First-principles data

1. a free-standing (10-10) film of 6 cation layers cut from wurtzite (P63mc) ZnO, 2×1 cell, with 1 H2O taken up on each face per 34 Å² cell: r2SCAN on r2SCAN+rVV10 geometries (remark: not checked against measurements) relative energy (bulk P63mc wurtzite plus free H2O at 0 K set to zero) 90.0 meV per cation
2. unsupported w-GaN(11-20) film (P6_3mc, 10 cation layers), double-sided H2O adsorption, 1 per side per 29 Å² cell: r2SCAN+rVV10 (remark: not checked against measurements) relative energy (bulk P63mc wurtzite plus free H2O at 0 K set to zero) 169.8 meV per cation
3. unsupported w-AlN(10-10) film (P6_3mc, 6 cation layers), 2×1 lateral supercell (A = 31 Å²), top and bottom surfaces each carrying 3 H2O: r2SCAN+rVV10 (remark: not checked against measurements) relative energy (bulk P63mc wurtzite plus free H2O at 0 K set to zero) -273.5 meV per cation